Simulation summary

Calculations on ZnCu3Ca2Si4 (space group No. 115) with DFT-PBEsol yield a volume of 16 Å³ per atom. With DFT-PBEsol, we obtain for Ir3LaB2 (space group No. 191) a logarithmic mean energy of the phonons that couple of 11.0 meV, a London penetration depth without defects of 60 nm, a coherence length without defects of 141 nm, a spread of the superconducting gap over the Fermi surface of 105 % and a product of λ and the phonons' mean square energy of 345 meV².